DFT results

RPBE//rev-vdW-DF2 run on the reaction Ru(chd)(CO)3* → Ru(chd)(CO)2* + CO* on Al-terminated RuAl(100) precovered with 22.3 Ru per nm², 1.61 nm² cell, chd: 1,3-cyclohexadiene (remark: the surface itself rearranges; may include the slab's own magnetism; the layer rearranges into a higher form than its reference, and a lower one may exist; an adsorbate's ring lies on the surface, and has nearly left its metal; it may split as it lands; the barrier may be too high, as the path starts above the reactants' lowest state; the search may have missed a lower arrangement of the layer) finished: forward activation barrier from the adsorbed reactant = 0.22 eV
r²SCAN+rVV10//rev-vdW-DF2 run on reaction Rh(C2H4)2(acac)* → Rh(C2H4)(acac)* + C2H4* on Rh(111) precovered with 10.2 H per nm², 1.57 nm² cell, acac: acetylacetonate (remark: the same calculation in rev-vdW-DF2 missed its lab check on clean surfaces' barriers; DFT didn't follow the whole path; the slab's lower magnetic state isn't used) finished: forward activation barrier from the adsorbed reactant = 0.64 eV, apparent activation energy relative to the gas-phase reactant = -2.11 eV
optB88-vdW//rev-vdW-DF2 run on CHCCCHO(ads) → CHCCCO(ads) + H(ads) on the Ir(100) surface (remark: the same calculation in rev-vdW-DF2 missed its lab check) finished: forward activation barrier from the adsorbed reactant = 0.67 eV
rev-vdW-DF2 run on decomposition of surface-bound SiH(CH₃)₃ to surface-bound Si(CH₃)₃ and H on Mo(110) with 8.0 coadsorbed Cl atoms per nm², cell cross-section 1.12 nm^2 (remark: this method missed its lab check on clean surfaces' barriers; the layer rearranges into a higher form than its reference, and a lower one may exist) finished: forward activation barrier from the adsorbed reactant = 0.66 eV, apparent activation energy relative to the gas-phase reactant = 0.30 eV
r²SCAN+rVV10//rev-vdW-DF2 run on reaction NiCp(NO)* → Ni(Cp)* + NO* on Ni-terminated δ-Ni2Si(100) (axes b < a < c) (remark: the same calculation in rev-vdW-DF2 missed its lab check; an adsorbate's ring lies on the surface, and has nearly left its metal) finished: forward activation barrier from the adsorbed reactant = 0.67 eV
RPBE//rev-vdW-DF2 run on the reaction Hf(N(CH3)2)2(NH3)(Cp)* → Hf(N(CH3)2)2(Cp)* + NH3* on Hf/N-terminated HfN(100) (remark: the top lies below the separated reactants or products) finished: forward activation barrier from the adsorbed reactant = -0.03 eV
optB88-vdW//rev-vdW-DF2 run on reaction Ru(dmpd)2* → Ru(CH3C(CH)CHC(CH2)CH3)(dmpd)* + H* on Ru(10-15) precovered with 11.8 H per nm², 1.69 nm² cell, dmpd: 2,4-dimethylpentadienyl (remark: the same calculation in rev-vdW-DF2 missed its lab check on clean surfaces' barriers; an adsorbed state may be short-lived) finished: forward activation barrier from the adsorbed reactant = 0.04 eV
optB88-vdW//rev-vdW-DF2 run on reaction HI* → H* + I* on Si-terminated tetragonal MoSi₂(112) precovered with 6.5 I per nm², cell cross-section 1.24 nm^2 (remark: the same calculation in rev-vdW-DF2 missed its lab check on clean surfaces' barriers; the surface itself rearranges; the layer has a lower arrangement that the search missed) finished: forward activation barrier from the adsorbed reactant = 0.40 eV